First-principles data

* rhombohedral BeSiCTe (R3m, no. 160), ultrathin sheet, 4 layers: r²SCAN+D3(BJ) electronic DOS in a window of about ±0.2 eV centered on the Fermi energy 0.165 states/eV per atom
* LuTe (P63/mmc), I substituting for Te, 12.5% I: GGA-PBEsol a 3.942 Å, c 7.827 Å, average distance from the impurity site to the 6 nearest atoms 3.037 Å, change in average atomic volume -0.463 %
* Ni2Cu5 (C2/m), (001) surface, 14.9 Å film: GGA-PBEsol electronic DOS in a window of about ±0.2 eV centered on the Fermi energy 0.646 states/eV per atom
* monoclinic sodium lithium aluminum oxide (NaLiAl2O4) (C2/m, no. 12), (010) surface plane, 7.1 Å film: PBE+D2 (remark: doubtful: it includes the strain energy of another functional's geometry) specific surface energy 2.13 J m⁻²